DFT results

r2SCAN meta-GGA predicts that Cu₃Ni₃Sn₂ in Fmmm, #69 (remark: doubtful: the cell and its end members may not have kept one structure) has a ΔE_mix vs. Pm3̄m Ni₃Sn and Pm3̄m Cu₃Sn of -2.782 meV/atom.
vdW-DF2 predicts that Cu₅NiSn₂ in I4/mmm, #139 (remark: doubtful) has a ΔE_mix vs. Pm3̄m Ni₃Sn and Pm3̄m Cu₃Sn of 9.469 meV/atom.